Computed values

Within G0W0 from r²SCAN, before the exciton, NaMgSiF7 (Imma) is found to have a one-shot GW bandgap before subtracting the exciton binding energy of 13.21 eV.